Zr3TaC2N2(11-20) surface (#166), 6.4 Å thin film; r²SCAN+SOC (remark: doubtful: it includes the strain energy of another functional's geometry); surface energy 3.16 J/m2